DFT results

Calculations on As2FeHf2NiZr2 (Pm) with HSE (remark: doubtful: it includes the strain energy of another functional's geometry) yield an excess enthalpy over a mechanical mixture of Pm Zr4FeNiAs2 and Pm Hf4FeNiAs2 of 0.708 meV per atom.